Simulation summary

SnSi5 (P3m1) by r2SCAN -> compression modulus 83 GPa